Simulation summary

Ti<sub>4</sub>PbC<sub>2</sub>Bi [P-6m2]
functional: r2SCAN meta-GGA
net spin moment: 0.00 Bohr magnetons per atom

Cd<sub>2</sub>PI [Pna2<sub>1</sub>]
functional: r2SCAN meta-GGA
net spin moment: 0.00 Bohr magnetons per atom

RaSCl<sub>6</sub> [R-3m]
functional: r2SCAN+rVV10
net spin moment: 0.00 Bohr magnetons per atom

Li<sub>2</sub>AuP [Cmcm]
functional: r2SCAN+rVV10
net spin moment: 0.00 Bohr magnetons per atom

KAs4O6I [P6/mmm]
functional: rev-vdW-DF2
net spin moment: 0.00 Bohr magnetons per atom

TaMoS [P4/nmm]
functional: r2SCAN meta-GGA
net spin moment: 0.00 Bohr magnetons per atom

RuGaAl [I4mm]
functional: r2SCAN+rVV10
net spin moment: 0.00 Bohr magnetons per atom

Rh<sub>3</sub>ZnGa<sub>2</sub> [P-3m1]
functional: r2SCAN meta-GGA
net spin moment: 0.00 Bohr magnetons per atom

antiperovskite Li<sub>3</sub>HS
functional: r2SCAN+rVV10
net spin moment: 0.00 Bohr magnetons per atom

Cs<sub>2</sub>S<sub>2</sub>O<sub>5</sub> [C2/c]
functional: r2SCAN+rVV10
net spin moment: 0.00 Bohr magnetons per atom

LuAl<sub>2</sub>B<sub>6</sub> [P6/mmm]
functional: DFT (PBEsol)
net spin moment: 0.00 Bohr magnetons per atom

TlSr(CO<sub>3</sub>)F [P-6m2]
functional: r2SCAN meta-GGA
net spin moment: 0.00 Bohr magnetons per atom

ordered Na<sub>0.5</sub>Li<sub>1.5</sub>Pt [P-6m2]
functional: r2SCAN+rVV10
net spin moment: 0.00 Bohr magnetons per atom

ThP<sub>2</sub> [Pnma]
functional: r2SCAN+rVV10
net spin moment: 0.00 Bohr magnetons per atom

Co2SmB2 [#139]
functional: r2SCAN meta-GGA
remark: 4f moments left out
net spin moment: 0.00 Bohr magnetons per atom

LaNi<sub>2</sub>Al<sub>4</sub>Si [Immm]
functional: DFT (PBEsol)
net spin moment: 0.00 Bohr magnetons per atom

NiCuAu<sub>2</sub> [Fm-3m]
functional: r2SCAN meta-GGA
net spin moment: 0.00 Bohr magnetons per atom

ZnC<sub>2</sub>N<sub>3</sub> [P-1]
functional: optB86b-vdW
net spin moment: 0.00 Bohr magnetons per atom

Nb7Se2 [I4/mmm]
functional: r2SCAN+D4
net spin moment: 0.00 Bohr magnetons per atom

ordered CuGaSe<sub>1.5</sub>S<sub>0.5</sub> [C2]
functional: HSE06 hybrid DFT
net spin moment: 0.00 Bohr magnetons per atom

Cd<sub>3</sub>Si<sub>6</sub>P<sub>8</sub> [P4<sub>3</sub>32]
functional: r2SCAN+rVV10
net spin moment: 0.00 Bohr magnetons per atom

SrIBrF [I4/mmm]
functional: r2SCAN meta-GGA
net spin moment: 0.00 Bohr magnetons per atom

K<sub>2</sub>Ga<sub>2</sub>Sb<sub>2</sub>O<sub>7</sub> [P-3m1]
functional: r2SCAN+rVV10
net spin moment: 0.00 Bohr magnetons per atom

YZnPS [P3m1]
functional: r2SCAN meta-GGA
net spin moment: 0.00 Bohr magnetons per atom

Al<sub>2</sub>Te<sub>5</sub> [C2/m]
functional: r2SCAN+rVV10
net spin moment: 0.00 Bohr magnetons per atom

AgAuI2 [C2]
functional: r2SCAN meta-GGA
net spin moment: 0.00 Bohr magnetons per atom

Ac<sub>2</sub>MgTiO<sub>6</sub> [P2<sub>1</sub>/m]
functional: r2SCAN meta-GGA
net spin moment: 0.00 Bohr magnetons per atom

zinc-blende HgO
functional: optB86b-vdW
net spin moment: 0.00 Bohr magnetons per atom

Cs<sub>3</sub>InP<sub>2</sub> [Ibam]
functional: r2SCAN+rVV10
net spin moment: 0.00 Bohr magnetons per atom

ordered Cs<sub>0.5</sub>Rb<sub>0.5</sub>O [C2/c]
functional: r2SCAN meta-GGA
net spin moment: 0.00 Bohr magnetons per atom

HgPd2Se3 [P-3m1]
functional: r2SCAN+rVV10
net spin moment: 0.00 Bohr magnetons per atom

KInO<sub>2</sub> [I-42d]
functional: r2SCAN meta-GGA
net spin moment: 0.00 Bohr magnetons per atom